[r2SCAN+rVV10 with HSE06 band edges] gold(100) [Fm-3m] on top of barium titanate (100) [Amm2] (remark: this method failed a lab check: a barrier's change between two metals on one substrate): electron injection barrier = 0.298 eV, hole injection barrier = 3.22 eV